Formula	Space group	Case	Method	Lattice constant a [Å]	Lattice constant c [Å]	Density [g/cm³]	Mean distance to the nearest neighbour [Å]	Shortest distance from Hf to its first shell of neighbours [Å]	Longest distance from Hf to its first shell of neighbours [Å]
hexagonal HfTaFe4 intermetallic	No. 186	+1.5% (0001) biaxial strain	PBE	4.936	7.863	11.66	2.563	2.828	3.008